Q: What does DFT-PBEsol give for aluminum as a solute on the (100) face of cubic Cu in Fm-3m (unreconstructed, with the step along [011], on the vicinal (9 -1 1) surface with terraces 11.4 Å wide, one Al per 7.6 Å of step, with Al as an adatom on the terrace)?
A: The z − z(unrelaxed terrace) is 1.62 Å and the shortest aluminum-copper distance is 2.43 Å.

Q: What does DFT-PBEsol give for adsorbed H* on the (0001) facet of hexagonal Ru in P63/mmc (unreconstructed, with the B step (close-packed, with a triangular microfacet), on the vicinal (01-19) surface with terraces 10.5 Å wide on average, between A and B steps in turn, one H per 8.1 Å of step, with H in the terrace's middle, in an fcc hollow, bonded to 3 Ru of the terrace)?
A: The z − z(unrelaxed terrace) is 1.03 Å and the shortest hydrogen-ruthenium distance is 1.89 Å.

Q: What does DFT-PBEsol give for silicon as a solute on the (110) face of cubic Mo in Im-3m (unreconstructed, with the step along [1-11], on the vicinal (5 4 -1) surface with terraces 11.5 Å wide, one Si per 8.1 Å of step, with Si in place of a top-layer Mo atom in the terrace's middle)?
A: The z − z(unrelaxed terrace) is -0.05 Å and the shortest silicon-molybdenum distance is 2.69 Å.